| compound | system | method | remark | result |
|---|---|---|---|---|
| MoO2(HBr)(NH2)Br on Mo/N-terminated β-Mo2N(001) | - | rev-vdW-DF2 | some starts fell apart, so it may be short-lived | Bader charge on the adsorbate (net) -1.37 e; ΔΦ_ads at an area of 1.08 nm² per adsorbate -0.27 eV; highest-frequency harmonic mode of the adsorbate 3447 1/cm |
| CO2 adsorbed on β-Si3N4(0001) with 6.0 F and 6.0 NH per nm² | coverage 0.67 per nm², intact | r2SCAN+rVV10 | - | Bader charge on the adsorbate (net, positive for electron loss) 0.00 e; change in vacuum level on adsorption 0.00 eV |
| Zr(NEtMe)4 adsorbed on bare bixbyite In2O3(111) | adsorbed without dissociation, 0.56/nm² | r2SCAN+rVV10 | - | Bader charge on the adsorbate (net, positive for electron loss) 0.19 e; change in vacuum level on adsorption -0.85 eV |
| BF on the (110) surface of tungsten | - | rev-vdW-DF2 | - | Bader charge on the adsorbate (net) -0.54 e; ΔΦ_ads at an area of 1.14 nm² per adsorbate 0.27 eV; highest-frequency harmonic mode of the adsorbate 1184 1/cm |